| Formula | Symmetry | System | Method | Remark | Result | experimental value |
|---|---|---|---|---|---|---|
| Pb2Ti4O9F2 | C2/m | +1% biaxial strain in the (010) plane | PBE0 | - | computed Eg (direct) 4.771 eV | - |
| RbAgCu₂H₄ (rubidium silver copper hydride) | F4̄3m | - | hybrid DFT (HSE06) | - | computed Eg (direct) 1.591 eV | - |
| BiYO₂Te | P2₁/m | - | DFT (PBEsol) | - | computed Eg (direct) 1.784 eV | - |
| C₃H₃N₃S₃ | P1̄ | - | HSE12s | - | computed Eg (direct) 3.175 eV | - |
| ordered W₀.₅Mo₀.₅S₁.₅Se₀.₅ | - | nanosheet | evGW0@r²SCAN | - | computed Eg (direct) 2.744 eV | - |
| brownmillerite-type In₂Sr₂O₅ | - | +1.6% biaxial strain in the (100) plane, other dimensions held | PBE0 | - | computed Eg (direct) 2.963 eV | - |
| Ag₂MgSiSe₄ | I4̄2m | - | hybrid DFT (HSE06) | - | computed Eg (direct) 1.864 eV; reciprocal of the direction-averaged inverse hole effective mass 0.818 m_0 | - |
| NaCl-type GaN | - | - | MN12-SX | - | computed Eg (direct) 4.192 eV | GaN (2H, P63mc): band gap = 3.39 eV (300 K) |
| Cs₃H₂F | P3̄m1 | - | DFT (LDA) | - | computed Eg (direct) 2.573 eV | - |
| C₆H₁₂N₂Te₄ | P1̄ | - | MN15 | - | computed Eg (direct) 2.973 eV; median photon energy of the optical transitions 6.915 eV | - |
| C₃H₆O | P2₁/c | at 1.5 GPa | r²SCAN+D3(BJ) | - | computed Eg (direct) 3.918 eV | - |
| BeZn4S3Se2 | R3m | - | hybrid DFT (HSE06) | - | computed Eg (direct) 2.737 eV; reciprocal of the direction-averaged inverse hole effective mass 0.413 m_0 | - |
| Ag2SiSe2S | Cmc21 | - | hybrid DFT (HSE06) | - | computed Eg (direct) 2.317 eV; reciprocal of the direction-averaged inverse hole effective mass 0.949 m_0 | - |
| ordered Mg₀.₈Zn₀.₂S | R3m | +1.5% uniaxial strain along [11-20], other dimensions held | GW (G0W0@r²SCAN) | - | computed Eg (direct) 4.366 eV | - |
| FeN₃O₃Br | P6₃mc | at 1 GPa | HSE06+D3 | - | computed Eg (direct) 2.443 eV | - |
| Sn₇S₅SeTe | R3m | - | DFT (r2SCAN) | - | computed Eg (direct) 0.297 eV | - |
| AgBC₄N₄ | P4̄3m | -0.8% uniaxial strain along [001] | DFT (PBEsol) | - | computed Eg (direct) 4.239 eV | - |
| thiourea (CH₄N₂S) | Pnma | -1.2% uniaxial strain along [001] | HSE06+D3 | - | computed Eg (direct) 4.629 eV | - |
| Sn₄SO₇ | R3 | +3% shear strain between [0001] and [1-100] | hybrid DFT (HSE06) | - | computed Eg (direct) 1.698 eV; E(ε) − E(0) 3.007 meV atom⁻¹; τ_shear 2.658 GPa | - |
| 2H-MoS₂ | - | at 2 GPa | rev-vdW-DF2 | - | computed Eg (direct) 1.705 eV | - |
| Al₄GaN₂As₃ | I4̄m2 | - | hybrid DFT (HSE06) | - | computed Eg (direct) 1.875 eV; isotropic shear modulus μ (Hill approximation) 58.55 GPa; Young's modulus (Voigt–Reuss–Hill average) 148.9 GPa; C11 198.2 GPa; C12 59.61 GPa; C13 79.74 GPa | - |
| C₈H₁₀S₄ | P2₁ | - | HSE06+D3 | - | computed Eg (direct) 3.180 eV | - |
| Zn₅CdSSe₅ | P3m1 | -2.4% uniaxial strain along [11-20], other dimensions held | DFT (LDA) | - | computed Eg (direct) 1.153 eV | - |
| CdRb₂GeSe₄ | I4̄ | on the lattice of K2CdGeSe4 | GW (G0W0@r²SCAN) | - | computed Eg (direct) 3.146 eV; median photon energy of the optical transitions 6.909 eV | - |
| AlScYLaO₆ | R3 | -1.5% uniaxial strain along [11-20] | hybrid DFT (HSE06) | - | computed Eg (direct) 6.152 eV | - |
| Cs2CaPbBr6 | Fm-3m | - | B3LYP | - | computed Eg (direct) 4.993 eV | - |
| CH₇Ga₃O | P1̄ | - | HSE06+D3(BJ) | - | computed Eg (direct) 3.729 eV | - |
| LuTaN2 | P63/mmc | - | hybrid DFT (HSE06) | doubtful | computed Eg (direct) 0.751 eV | - |
| Ca₂Al₂O₅ (calcium aluminum oxide) | Ima2 | at 2 GPa | MGGAC | - | computed Eg (direct) 4.678 eV | - |
| Mg₄CdZnS₆ (magnesium cadmium zinc sulfide) | P2/m | at 2 GPa | hybrid DFT (HSE06) | - | computed Eg (direct) 2.801 eV; reciprocal of the direction-averaged inverse hole effective mass 0.750 m_0 | - |
| NaCs₂NF₆ | Fm3̄m | at 9 GPa | hybrid DFT (HSE06) | - | computed Eg (direct) 4.403 eV; reciprocal of the direction-averaged inverse hole effective mass 6.062 m_0 | - |
| alpha-Ga2O3 | R-3c | +2.4% biaxial strain in the (10-10) plane | vdW-DF-cx | - | computed Eg (direct) 2.559 eV | unstrained Ga2O3 (α (corundum), R-3c): smallest direct gap = 5.3 eV |